Crystal & Symmetry & System & Functional & Isotropic ¹⁷O HFCC [MHz] & ¹⁷O anisotropic hfi parameter (A∥ − a)/2 [MHz] & C$_Q$(¹⁷O) [MHz] & Asymmetry parameter η & Voronoi atomic spin population ρ [electrons] & N$_s$↑ − N$_s$↓ in the atom's PAW sphere [electrons] \\
\hline
α-aluminium oxide & R-3c, #167 & nearest-neighbor Mg$_{Al}$–N$_{O}$ pair, charge 0, spin 1, about C1 symmetry, nucleus: O with 4 Al at 1.85 to 2.01 Å, 2.63 Å from the atom with the most spin & hybrid DFT (HSE06) & -4.84 & -4.36 & 1.97 & 0.42 & 0.045 & 0.002 \\